formula; space group; system; functional; remark; result
ordered Cd₀.₂₅Zn₀.₇₅Se; Pmn2₁; -; HSE06; -; net spin moment 0.0 Bohr magnetons per atom
LuO₄W; P2/c; -; r2SCAN+U with independent particles and r2SCAN+U's gap; -; "independent-particle electronic dielectric constant 5.03; optical absorption coefficient α at 589 nm 1.44 per μm"
scheelite-type Mo₂NaNdO₈; -; -; Boltzmann equation in the hybrid HSE06; -; "ratio of coherences' conductivity κC to total lattice thermal conductivity at 300 K (Boltzmann equation, HSE06) 14.63 %; κL,max/κL,min at 300 K (HSE06, BTE) 1.25; smallest eigenvalue of κ_lat (HSE06, phonon BTE, T = 300 K) 1.91 W m⁻¹ K⁻¹; mean relative phonon linewidth at 300 K (BTE, HSE06) 3.08 %; κl,avg (HSE06, T = 300 K) 2.23 W m⁻¹ K⁻¹"
V3N2; R-3c; -; r2SCAN; -; "r2SCAN Fermi-surface spread of the superconducting gap Δk, including any spin-orbit correction 26 %; London magnetic penetration depth of the defect-free crystal (r2SCAN plus any SOC correction) 76 nm; intrinsic coherence length ξ0 (r²SCAN, SOC-corrected where applicable) 19 nm; λ⟨ω²⟩ (r2SCAN, with any SOC correction) 1159 meV²; logarithmic average phonon frequency ω_log 32.0 meV"
BrF₂Nd; P2₁/m; gap: G0W0; G0W0 from r2SCAN; 4f levels left out; calculated smallest direct gap from G₀W₀, neglecting the electron–hole interaction 7.48 eV
Ni₂PrSn₂; I4/mmm; (1 1 6)-oriented surface, NSP calculation; r2SCAN+rVV10; -; surface energy σ 1.2 J/m^2
In₅NaS₈; F-43m; -; r2SCAN+rVV10; -; mean atomic volume 23 Å^3/atom
Mn2Pd4AlSn; R-3m; -; r2SCAN; -; "shear modulus of elasticity 45 GPa; modulus of elasticity 122 GPa"